First-principles data

## LaAcTh10 (space group P3m1, no. 156), no spin
r2SCAN+rVV10 results
calculated Eg: 0.00 eV